{"compound": "TiNbPt6", "space_group": "No. 123", "method": "PET-MAD-S 1.6 (machine-learned potential)", "formation energy per atom [eV/atom]": -0.8}
{"compound": "LiZnSO4F", "space_group": "No. 15", "method": "r2SCAN+D3(BJ)-ATM", "formation energy per atom [eV/atom]": -2.0}